First-principles data

| Compound | Space group | Case | Method | Result |
|---|---|---|---|---|
| MgPd<sub>2</sub>Ti | Fm-3m, #225 | in the unit cell of MgHfPd<sub>2</sub> | PBEsol+DMFT | largest long-lived d-shell local moment in the paramagnetic state 0.521 Bohr magnetons; instantaneous d-shell moment (maximum over sites) 1.734 Bohr magnetons; mass enhancement factor 1.357 |
| Al<sub>4</sub>NiPtRh<sub>2</sub> | R-3m, #166 | - | PBEsol+DMFT | largest long-lived d-shell local moment in the paramagnetic state 0.136 Bohr magnetons; instantaneous d-shell moment (maximum over sites) 1.100 Bohr magnetons; mass enhancement factor 1.171 |
| ZrVSi | P4/nmm | - | PBEsol+DMFT | largest long-lived d-shell local moment in the paramagnetic state 0.178 Bohr magnetons; instantaneous d-shell moment (maximum over sites) 1.853 Bohr magnetons; mass enhancement factor 1.185 |
| NiOZr<sub>3</sub> | Cmcm, #63 | - | PBEsol+DMFT | largest long-lived d-shell local moment in the paramagnetic state 0.052 Bohr magnetons; instantaneous d-shell moment (maximum over sites) 1.059 Bohr magnetons; mass enhancement factor 1.058 |
| AlB2-type TiB2 | P6/mmm | - | PBEsol+DMFT | largest long-lived d-shell local moment in the paramagnetic state 0.058 Bohr magnetons; instantaneous d-shell moment (maximum over sites) 1.552 Bohr magnetons; mass enhancement factor 1.087 |
| C<sub>2</sub>RhY | C2, #5 | - | PBEsol+DMFT | largest long-lived d-shell local moment in the paramagnetic state 0.023 Bohr magnetons; instantaneous d-shell moment (maximum over sites) 1.248 Bohr magnetons; mass enhancement factor 1.044 |
| Cs<sub>3</sub>F<sub>6</sub>Rh | R-3, #148 | - | PBEsol+DMFT | largest long-lived d-shell local moment in the paramagnetic state 0.000 Bohr magnetons; instantaneous d-shell moment (maximum over sites) 0.795 Bohr magnetons |
| AlCo<sub>2</sub>Ni | P4/mmm, #123 | - | PBEsol+DMFT | largest long-lived d-shell local moment in the paramagnetic state 0.722 Bohr magnetons; instantaneous d-shell moment (maximum over sites) 1.541 Bohr magnetons; mass enhancement factor 2.110 |
| Sc2RuPt | P4/mmm | - | PBEsol+DMFT | largest long-lived d-shell local moment in the paramagnetic state 0.049 Bohr magnetons; instantaneous d-shell moment (maximum over sites) 1.419 Bohr magnetons; mass enhancement factor 1.013 |
| TiGaSi | Cmcm | -2.4% biaxial strain in the (001) plane | PBEsol+DMFT | largest long-lived d-shell local moment in the paramagnetic state 0.110 Bohr magnetons; instantaneous d-shell moment (maximum over sites) 1.635 Bohr magnetons; mass enhancement factor 1.119 |
| NiO<sub>6</sub>Zn<sub>5</sub> | C2/m, #12 | under +3% shear between [100] and [010] | PBEsol+DMFT | largest long-lived d-shell local moment in the paramagnetic state 1.887 Bohr magnetons; instantaneous d-shell moment (maximum over sites) 1.915 Bohr magnetons |
| B<sub>6</sub>HfTi<sub>2</sub> | P6/mmm, #191 | in the unit cell of HfZr<sub>2</sub>B<sub>6</sub> | PBEsol+DMFT | largest long-lived d-shell local moment in the paramagnetic state 0.045 Bohr magnetons; instantaneous d-shell moment (maximum over sites) 1.549 Bohr magnetons; mass enhancement factor 1.093 |
| Fe<sub>3</sub>Pd<sub>2</sub> | I4/mmm, #139 | - | PBEsol+DMFT | largest long-lived d-shell local moment in the paramagnetic state 2.466 Bohr magnetons; instantaneous d-shell moment (maximum over sites) 2.728 Bohr magnetons |
| rutile NbO2 | P42/mnm | on the lattice of MoO2 | PBEsol+DMFT | largest long-lived d-shell local moment in the paramagnetic state 0.367 Bohr magnetons; instantaneous d-shell moment (maximum over sites) 1.484 Bohr magnetons; mass enhancement factor 1.441 |
| D022 Ni<sub>3</sub>V | I4/mmm, #139 | - | PBEsol+DMFT | largest long-lived d-shell local moment in the paramagnetic state 0.242 Bohr magnetons; instantaneous d-shell moment (maximum over sites) 1.908 Bohr magnetons; mass enhancement factor 1.411 |
| Ir<sub>2</sub>Mn | Cmmm, #65 | - | PBEsol+DMFT | largest long-lived d-shell local moment in the paramagnetic state 2.572 Bohr magnetons; instantaneous d-shell moment (maximum over sites) 3.072 Bohr magnetons |
| NiPS | P3m1, #156 | - | PBEsol+DMFT | largest long-lived d-shell local moment in the paramagnetic state 0.008 Bohr magnetons; instantaneous d-shell moment (maximum over sites) 1.042 Bohr magnetons; mass enhancement factor 1.067 |
| Ba<sub>2</sub>H<sub>6</sub>Ru | Fm-3m, #225 | - | PBEsol+DMFT | largest long-lived d-shell local moment in the paramagnetic state 0.037 Bohr magnetons; instantaneous d-shell moment (maximum over sites) 1.190 Bohr magnetons |
| MnNi2O6 | P-31m | - | PBEsol+DMFT | largest long-lived d-shell local moment in the paramagnetic state 2.844 Bohr magnetons; instantaneous d-shell moment (maximum over sites) 3.075 Bohr magnetons |
| InO<sub>2</sub>V | R-3m, #166 | under +4.5% shear between [0001] and [1-100] | PBEsol+DMFT | largest long-lived d-shell local moment in the paramagnetic state 1.901 Bohr magnetons; instantaneous d-shell moment (maximum over sites) 2.136 Bohr magnetons |
| CrNi<sub>3</sub>P<sub>3</sub>Pd<sub>2</sub> | Amm2, #38 | - | PBEsol+DMFT | largest long-lived d-shell local moment in the paramagnetic state 2.038 Bohr magnetons; instantaneous d-shell moment (maximum over sites) 2.685 Bohr magnetons |
| MoIr5 | Cmmm | at 16 GPa | PBEsol+DMFT | largest long-lived d-shell local moment in the paramagnetic state 0.082 Bohr magnetons; instantaneous d-shell moment (maximum over sites) 1.740 Bohr magnetons; mass enhancement factor 1.024 |
| SeTi<sub>2</sub> | P6<sub>3</sub>/mmc, #194 | - | PBEsol+DMFT | largest long-lived d-shell local moment in the paramagnetic state 0.126 Bohr magnetons; instantaneous d-shell moment (maximum over sites) 1.632 Bohr magnetons; mass enhancement factor 1.214 |
| ordered Ni<sub>5</sub>Sn<sub>0.5</sub>Si<sub>0.5</sub> | C2/m, #12 | - | PBEsol+DMFT | largest long-lived d-shell local moment in the paramagnetic state 0.183 Bohr magnetons; instantaneous d-shell moment (maximum over sites) 1.017 Bohr magnetons; mass enhancement factor 1.755 |